First-principles data

Crystal; Symmetry; Case; Functional; Result
cubic ordered InAs0.25P0.75; Pm-3m; [110] axis strained uniaxially by -1%; DFT-r2SCAN; frequency of the lowest Γ-point optical mode (negative values denote imaginary frequencies) 45.73 cm^-1
tetragonal BaMgAsBr; P4/nmm; biaxially strained by -1% in the (110) plane; PET-OMAD-S (machine-learned potential); frequency of the lowest Γ-point optical mode (negative values denote imaginary frequencies) 46.83 cm^-1
Heusler TaCo2Al; -; [110] axis strained uniaxially by -2.25%; SevenNet-0 (machine-learned potential); frequency of the lowest Γ-point optical mode (negative values denote imaginary frequencies) 63.70 cm^-1
monoclinic RbK2TlBr4; P2/m; biaxially strained by +2.4% in the (001) plane; DFT-r2SCAN; "frequency of the lowest Γ-point optical mode (negative values denote imaginary frequencies) 29.77 cm^-1; mean high-frequency relative permittivity 2.808; n∞ (orientational average) 1.676"